Computed values

We ran PBEsol ΔSCF on r2SCAN+rVV10 geometries on a surface Si atom (bonded to 3 Si, and to C of the adsorbate; 0.3 Å below the adsorbate-free surface's top heavy atom) beside reacted acetylacetone (enol) (split into C5H7O (on Si) and OH (on Si)) on bare Si(100) slab with p(2×2) dimer buckling (coverage 0.85 per nm²) (remark: other products may be lower) and found that its Si 2p3/2 core-electron binding energy (CEBE) from the adsorbate-free substrate's vacuum level on a scale anchored to one measured line is 104.65 eV and its Si 2p3/2 core-level shift with respect to the substrate line is 0.31 eV.
We ran HSE06 ΔSCF on r2SCAN+rVV10 geometries on a Si atom (bonded to 2 H, and to O of the surface) of intact adsorbed SiH2 on low-cristobalite SiO2 (101) facet terminated by single silanols at 4.9/nm² (coverage 0.61 per nm²) (remark: its lab check passed, but had no case like this; at best metastable, as a reacted form is lower) and found that its Si 2p3/2 core-electron binding energy (CEBE) from the adsorbate-free substrate's vacuum level on a scale anchored to one measured line is 106.11 eV and its Si 2p3/2 core-level shift with respect to the substrate line is -2.58 eV.